Calculated properties

| Crystal | Space group | System | Method | Remark | Result |
|---|---|---|---|---|---|
| an O vacancy near the interface of amorphous Al2O3 on amorphous SiO2 | - | 2.6 Å into the amorphous Al2O3 from interface 1 | hybrid DFT (HSE06) | one site in one model; this method missed its lab check | ε(+1/0) − E_VBM, a-Al2O3 3.88 eV |
| an adlayer of AlCl on Al/Ru-terminated RuAl(110) | - | 1.01 nm² cell | r²SCAN+rVV10//rev-vdW-DF2 | not checked against measurements; at best metastable in rev-vdW-DF2; a forced packing, past saturation; the slab's lower magnetic state isn't used | average adsorption energy per adsorbate at a coverage of 12.8 nm⁻² (negative if bound) -2.79 eV |
| the reaction Mo(CH2CHCH2)4* → Mo(CH2CHCH2)3* + CH2CHCH2* on Mo(110) precovered with 2.9 CH2CHCH2 per nm² | - | 1.75 nm² cell | optB88-vdW//rev-vdW-DF2 | the same calculation in rev-vdW-DF2 missed its lab check on clean surfaces' barriers; the layer rearranges into a higher form than its reference, and a lower one may exist; the search may have missed a lower arrangement of the layer; no saddle, and the path may rise further | ΔE_max of the proposed path vs. adsorbed reactant 0.35 eV |
| HfN | Fm-3m | dissolved Rh, rich limits set by the pure elements or spontaneous vacancies, ignoring other compounds | optB86b-vdW on r²SCAN geometries | not checked against measurements | equilibrium activation energy for diffusion by the interstitial mechanism, relative to its most stable site (Hf-rich limit) 6.37 eV; equilibrium activation energy for diffusion by the interstitial mechanism, relative to its most stable site (N-rich limit) 7.19 eV |
| added Re atom in a-TaB2 | - | starting positions at the largest voids, after relaxation, mean over sites | DFT (r2SCAN) | a learned potential made the glass | Re Bader charge at the local minimum -0.04 e; Bader volume of Re at its equilibrium site 14.6 Å^3; local magnetic moment of Re in the relaxed position 0 μ_B; distance from Re to its nearest neighbor at rest 2.11 Å |
| SiH3Cl adsorbed on Si-terminated Mo3Si(110) precovered with 17.7 Mo per nm² | - | 1.35 nm² surface supercell | optB88-vdW//rev-vdW-DF2 | the same calculation in rev-vdW-DF2 missed its lab check on clean surfaces; an adsorbed state may be short-lived; it may split as it lands; it binds differently on the clean surface | ΔΔE_ads vs. clean surface (positive = weaker binding) 0.54 eV |
| AuAl2 | Fm-3m | Li on Au's site, rich limits set by the pure elements or spontaneous vacancies, ignoring other compounds | optB86b-vdW on r²SCAN geometries | not checked against measurements | heat of solution of bulk lithium at the Au-rich limit 2.22 eV; heat of solution of bulk lithium at the Al-rich limit 0.90 eV |
| thermal ALD of nickel on a Ni(111) surface from Ni(iPr-dad)2 (iPr-dad = 1,4-diisopropyl-1,4-diazabutadiene) followed by HCHO | - | doses: 10 Pa for 2 s then 100 Pa for 10 s, with 5 s purges, iPr-dad: 1,4-diisopropyl-1,4-diazabutadiene | a mean-field microkinetic model on RPBE//rev-vdW-DF2 (worse than guessing on published processes) | this model missed its lab check; the model has no sink for the precursor's carbon, so any that stays limits growth; no growth of Ni, with solid C favoured; that may be false, as this functional puts deposition too far uphill | net growth per cycle (GPC) of Ni at 100 °C 0.00 atoms/nm² |
| amorphous InZnO_x (In/Zn = 1/3) | - | O atom (neighbours Zn at 1.90 Å (which has 3 O), Zn at 2.01 Å (4 O), Zn at 2.02 Å (4 O), Zn at 2.04 Å (4 O); 2.41 Å from the defect) at an O vacancy (charge +2; the missing O was bonded to 4 Zn; nearest metals Zn at 1.9 Å, Zn at 2.1 Å, Zn at 2.4 Å, Zn at 2.9 Å and Zn at 2.9 Å) | HSE06 ΔSCF on r²SCAN geometries | not checked against measurements; a learned potential made the glass; without the cell's charged background, about 0.2 eV higher per unit of positive charge | ΔEB(O 1s) with respect to the pristine-film O average 0.36 eV |
| amorphous In-Ga oxide (In:Ga = 1:5) | - | O atom (bonded to 1 In and 2 Ga at 1.87 to 2.08 Å), defect-free, quenched sample 3 | HSE06 on r²SCAN geometries | such values missed their lab check; a learned potential made the glass | ¹⁷O quadrupolar coupling constant C_Q 6.46 MHz |
| amorphous GaZnO_x (Ga/Zn = 1/1) | - | O atom (bonded to 1 Ga and 3 Zn; 3.00 Å from the defect) at an O vacancy with one H 4.0 Å away (charge -1; as H on metal; the missing O was bonded to 2 Ga and 2 Zn; the metals nearest to the vacant site are Ga at 1.3 Å, Zn at 1.8 Å, Zn at 2.1 Å, Zn at 3.2 Å and Zn at 3.4 Å) | DFT (r2SCAN) | not checked against measurements; a learned potential made the glass; metals trap two of the electrons; without the cell's charged background, about 0.2 eV higher per unit of positive charge; with the core hole its sign may differ | initial-state chemical shift of the O 1s binding energy from its mean in the defect-free film -0.36 eV; O 1s binding energy shift in the initial-state approximation, relative to the same atom without the defect -0.16 eV |
| monoclinic zirconia | #14 | N_O–N_O pair, charge +2, at a 3-fold site of O, C1 symmetry, atom: the other of the defect's two N, with 1 N and 2 Zr as neighbours | DFT (r2SCAN) | the ground state's spin is unsure | largest eigenvalue of the on-site force-constant matrix (all other atoms held fixed) 56.3 eV/Å²; intermediate principal value of the onsite force-constant tensor Φii (all other atoms clamped) 12.6 eV/Å²; smallest eigenvalue of the on-site force-constant matrix with all other atoms held fixed 5.02 eV/Å² |
| ordered Mg0.25Zn0.75Se | #215 | point defect Hf_Zn, alloy with an ordered atomic arrangement | hybrid DFT (HSE06) | - | nearest-neighbor Hf-Se distance (charge state +2) 2.52 Å; distance of the Hf atom from the lattice site, charge +2 0.02 Å; nearest-neighbor Hf-Se distance (charge state +1) 2.58 Å; distance of the Hf atom from the lattice site, charge +1 0.01 Å |
| gaseous GaCp3 | - | name: tris(cyclopentadienyl)gallium | ωB97X-D3(BJ) | - | net atomic charge of gallium in the Hirshfeld scheme 0.49 e; Hirshfeld charge per Cp ligand -0.16 e |
| Y- and H-doped o-Hf0.5Zr0.5O2 (Pca2₁), Y on 6.25% of cation sites and H on 3.12% of anion sites | - | unstressed, disorder represented by a single Hf15Zr15Y2O62H2 quasirandom cell | DFT (PBEsol) | not checked against measurements | a-axis lattice constant 5.248 Å; lattice parameter b 5.047 Å; lattice parameter c 5.076 Å |
| α-Al2O3(0001) bearing 15.3 bridging OH per nm² (hydroxylated) | - | reaction O-H* + SiHMe3 → O-SiMe3* + H2 (first ligand exchange), 1.37 nm² surface cell | r²SCAN+rVV10 | this method missed its lab check on barriers | Ea (from the adsorbed state) 1.73 eV; relative energy of the TS (separated reactants = 0) 1.25 eV; reverse barrier height measured from the adsorbed product state 0.87 eV; overall Ea (max. rise from any state to a later state, incl. desorption) 1.73 eV |
| adsorbate-free GaN(10-10) | - | reaction SiH2Cl2(g) → SiH2Cl* + Cl* (dissociative adsorption; SiH2Cl goes to the Ga atom and Cl to the N atom) at two top atoms that face each other across a trough (bare Ga and bare N), surface cell area 1.32 nm² | HSE06-D3(BJ)//r²SCAN+rVV10 | not checked against measurements | adsorption energy before reaction (negative if bound) -0.86 eV; reaction energy with the separated reactants as the zero of energy, to the product 0.83 eV |
| (-111) facet of monoclinic HfO2 hydroxylated to 2.3 terminal and 2.3 bridging OH sites per nm² | - | band of the bend of OH bonded to two Hf (mixed with the antisymmetric Hf-O stretch of O bonded to three Hf; the 3rd highest in wavenumber of 4 such; one mode per cell) at the reacting site after the step O-HfCl3* + H2O → O-HfCl2(OH)* + HCl (earlier: HfCl4 binds at O-H and loses Cl as HCl), 1.3 nm² supercell | DFT (PBEsol) | such values missed their lab check in r2SCAN+rVV10; the product may have lower forms | ν̃_harm 657 cm⁻¹ |
| AlAs (aluminum arsenide) | - | point defect Ni_Al, neutral defect with 3 unpaired electrons | DFT (PBEsol) | - | on-site spring constant k_min of nickel in the most compliant direction 8.7 eV/Å²; on-site IFC of Ni (intermediate axis) 8.8 eV/Å²; maximum principal value of the onsite force-constant tensor Φii of the nickel atom 8.8 eV/Å² |
| O-doped Si (Fd-3m, 3.9×10²⁰ cm⁻³, 0.781 at.% substitutional O) | - | periodically repeated neutral impurities of C2v symmetry, r2SCAN lattice of the pure host, spin-orbit coupling not included | TASK on r²SCAN geometries | not checked against measurements; other states lie between the host-like edges | calculated bandgap from the top of the filled bands to the bottom of the empty bands in the doped cell, on the sampled k-mesh 0.559 eV |
| AlN (aluminum nitride) | - | Zn_Al–Zr_Al pair, charge -1, spin 1/2, about Cs symmetry, nucleus: Zn with 4 N at 1.99 to 2.06 Å, part of the defect, 2.87 Å from the atom with the most spin | hybrid DFT (HSE06) | the isotropic part lacks core polarization | isotropic hyperfine coupling constant of ⁶⁷Zn -1.17 MHz; b(⁶⁷Zn) (hyperfine convention A∥ = a + 2b) -0.81 MHz |
| ZrCpCl3_ads + AlH2_ads → ZrCpCl2_ads + AlH2Cl_ads on Al-terminated D0_23-ZrAl3(110) | - | - | rev-vdW-DF2 | the barrier may be too low, as DFT didn't follow the whole path | breaking Zr-Cl bond distance at the TS 3.15 Å; transition-state Cl–Al distance for the bond being formed 2.62 Å; magnitude of the imaginary frequency at the transition state in the rigid-slab approximation 68 cm⁻¹; net adsorbate charge at the transition state from Bader analysis -1.62 e; ZPE difference between transition state and initial state 0.01 eV |
| bare Cu(111) slab | - | one impact of a neutral 50 eV Ar atom, target at 0 K, bombarded at 75° to the normal, line of incidence 1.68 and 0.98 Å from two Cu atoms in the top surface plane, depth zero at the highest host atom, negative on the vacuum side | r²SCAN molecular dynamics | one trajectory, not a mean | instantaneous projectile kinetic energy (t = 25.9 fs) 49.81 eV; instantaneous projectile kinetic energy (t = 30.1 fs) 49.70 eV; instantaneous projectile kinetic energy (t = 59.7 fs) 47.17 eV; instantaneous projectile kinetic energy (t = 74.4 fs) 44.76 eV; instantaneous projectile kinetic energy (t = 85.8 fs) 46.62 eV; instantaneous projectile kinetic energy (t = 115.9 fs) 47.80 eV |
| ZnO (zinc oxide) | - | Cu_Zn–Na_Zn pair, charge 0, spin 1, about Cs symmetry, nucleus: Zn with 4 O at 1.95 to 2.03 Å, 3.22 Å from the atom with the most spin, mean of 2 alike | DD-PBE0 on HSE06 geometries | - | zinc-67 nuclear quadrupole coupling constant (NQCC) 13.2 MHz; integrated spin magnetization in the atom's Voronoi volume 0.004 electrons |
| amorphous multicomponent oxide with In, Ga and Zn cations in a mole ratio of 2:3:1 | - | O atom (bonded to 2 Ga and 1 Zn; 2.81 Å from the defect) at an O vacancy holding two H (charge 0; as two H on metals; the missing O was bonded to 1 In and 2 Ga; nearest metals Ga at 2.0 Å, In at 2.1 Å, Ga at 2.5 Å, In at 3.0 Å and Ga at 3.4 Å) | DFT (r2SCAN) | such values missed their lab check; a learned potential made the glass | ¹⁷O quadrupolar coupling constant C_Q 5.82 MHz; EFG asymmetry parameter η 0.31 |
| ZrSiO4 (zirconium silicate) | #141 | point defect Y_Zr, charge 0, spin 1/2, about C1 symmetry, nucleus: O with 1 Si at 1.66 Å and 2 Zr at 2.22 to 2.29 Å, 2.32 Å from the atom with the most spin | DD-PBE0 on HSE06 geometries | the defect's images may have set the spin's place | ¹⁷O isotropic hyperfine coupling constant -49.4 MHz; A_dip(¹⁷O) (A∥ = A_iso + 2A_dip) -55.1 MHz; integrated spin magnetization in the atom's Voronoi volume 0.331 electrons |
| HfZrO4 | Pc | La on Hf's site next to Ta on Hf's site, polar orthorhombic phase, Hf and Zr in alternate (001) planes, charge -1, spin 1/2, about C1 symmetry, nucleus: Hf with 7 O at 2.04 to 2.27 Å, 5.11 Å from the atom with the most spin | hybrid DFT (HSE06) | - | integrated spin magnetization in the atom's Voronoi volume 0.000 electrons |
| gaseous Ti(C5Me5)H3 | - | name: trihydrido(pentamethylcyclopentadienyl)titanium | G0W0@ωB97X-D3(BJ)//ωB97X-D3(BJ) | not checked against measurements | vertical ionization energy from occupied level 1 (counted from the HOMO, degenerate levels as one) 8.7 eV; vertical ionization energy from occupied level 2 (counted from the HOMO, degenerate levels as one) 9.7 eV; vertical ionization energy from occupied level 3 (counted from the HOMO, degenerate levels as one) 10.1 eV; vertical ionization energy from occupied level 4 (counted from the HOMO, degenerate levels as one) 12.0 eV; vertical ionization energy from occupied level 5 (counted from the HOMO, degenerate levels as one) 12.3 eV; vertical ionization energy from occupied level 6 (counted from the HOMO, degenerate levels as one) 13.0 eV |
| reaction Ni(acac)2* → Ni(acac)* + acac* on Al-terminated Ni2Al3(10-11) | - | acac: acetylacetonate | harmonic transition-state theory on rev-vdW-DF2 | this method missed its lab check on barriers | log10(kf/s⁻¹) at 200 °C 10.7; log10(kf/s⁻¹) at 300 °C 11.0; log10(kf/s⁻¹) at 400 °C 11.2; log10 of the reverse reaction rate per site in s⁻¹ at unit coverages and 300 °C -0.4; reactive sticking coefficient at 300 °C (log10) 0.0 |
| amorphous multicomponent oxide with In, Ga and Zn cations in a mole ratio of 1:1:2 | - | O atom (bonded to 1 In and 2 Zn; 3.14 Å from the defect) at interstitial H (charge +1; as a hydroxyl; nearest metals Ga at 2.5 Å, In at 2.7 Å, Zn at 2.7 Å, Zn at 2.7 Å and Zn at 2.9 Å) | DFT (r2SCAN) | such values missed their lab check; a learned potential made the glass; the sign means little, as η is near 1 | ¹⁷O quadrupolar coupling constant C_Q -4.00 MHz; EFG asymmetry parameter η 0.92 |
| reaction dmap* → CH3N(CH3)CH2C(CH3)O* + H* on Al/Ni-terminated NiAl(110) precovered with 2.4 dmap per nm² | - | 1.64 nm² cell, dmap: 1-dimethylamino-2-propoxide | rev-vdW-DF2 | not checked against measurements; the layer rearranges into a higher form than its reference, and a lower one may exist; the layer rearranges into a lower form than its reference; the layer has a lower arrangement that the search missed | reaction energy at infinite separation of the adsorbed species 0.41 eV |
| (0001) face of bare titanium | - | ordered monolayer of the thiol C18H38S (R-SH → RS* + ½ H2, R = octadecyl), coverage 3.85 molecules nm⁻², 2 per surface cell | rev-vdW-DF2 | this kind of calculation missed its lab check; r2SCAN+rVV10's magnetism here may be an artefact; such changes were mostly too negative; without spin, though the layer may be magnetic | coating-induced work function change -1.73 eV |